Formula, Space group, Case, Theory, Remark, Result
GdIr3Pt2, P6/mmm, -, TM, -, net moment 1.15 μB per atom
MgZn2O3, Immm, -, DFT-r2SCAN, -, mean lattice thermal conductivity at 300 K 12.56 W/(m K); mean lattice thermal conductivity at 300 K with a single isotope of each element 12.75 W/(m K)
La2Rh3Zn, "R-3m, no. 166", -, DFT-PBEsol, -, volume 18.3 Å³ per atom
Mg2CdZn3O6, "P3m1, no. 156", (10-10)-plane biaxial strain: +0.8%, DFT-PBEsol, without LO-TO splitting, top optical phonon 601 cm⁻¹
Sn2GeSi, C2, -1.2% uniaxial strain along [100], DFT-HSE06, -, computed band gap 0.48 eV
PdNiSn4, "P4/mmm, no. 123", -, DFT-r2SCAN, -, density of states within about 0.2 eV of the Fermi level 0.409 states/eV per atom
Y3AuAl3Si2, "P-62m, no. 189", -, DFT-HSE06, -, lowest optical phonon at the zone centre (negative if imaginary) 82.00 cm⁻¹
Ta2V2Si4SbP3, I4mm, -, LAK, -, density of states within about 0.4 eV of the Fermi level 0.231 states/eV per atom
Ta2WN3, Amm2, -, DFT-HSE06, doubtful: it includes the strain energy of another functional's geometry, energy of formation -0.86 eV per atom
Cd2Hg2ZnS5, "R3m, no. 160", -, PET-OMAD-S (machine-learned potential), -, bulk modulus 61 GPa
Fe3Ni4Ga, "P4/mmm, no. 123", -, DFT-PBEsol, -, elastic constant C13 165.6 GPa; elastic constant C33 299.6 GPa; elastic constant C44 115.0 GPa; largest spin moment on one atom 2.584 μB; Poisson's ratio (Hill average) 0.315; longitudinal speed of sound in a polycrystal 5.938 km/s
Mg2Hg2ZnS5, Cm, -, DFT-PBEsol, doubtful, static permittivity 11.2
BeHgZn2Te4, "P-4m2, no. 115", -, DFT-PBEsol, -, computed band gap 0.88 eV
HfZrO4 (HZO), "Pc, no. 7", (001)-plane biaxial strain: +0.5%, DFT-PBEsol, -, "energy relative to the unstrained cell 0.732 meV/atom; mean in-plane stress, positive in tension 2.105 GPa"
Ti4Ni4In2BiSb, "I-4, no. 82", (001)-plane biaxial strain: -0.5%, SOGGA11, -, "energy relative to the unstrained cell 0.835 meV/atom; mean in-plane stress, positive in tension -1.059 GPa"
CuGa7, Fm-3m, -, DFT-r2SCAN, -, energy of formation 0.15 eV per atom